We ran GGA-PBEsol on trigonal InCdGaF₆ in P312, trigonal and found that its formation enthalpy is -2.25 eV atom⁻¹.
We ran PET-MAD-S 1.6 (machine-learned potential) on monoclinic Ca₃Al₂As₄ in C2/c, monoclinic (-1.2% isotropic strain within the (010) plane) and found that its E(ε) − E(0) is 2.466 meV per atom and its mean in-plane normal stress in the tension-positive convention is -1.403 GPa.